Simulation summary

According to PBE, Fe3Pt6NiAg2 in C2/m has a mean distance from Ni to its 12 nearest neighbours of 2.716 Å and a mean distance from Ag to its 12 nearest neighbours of 2.787 Å.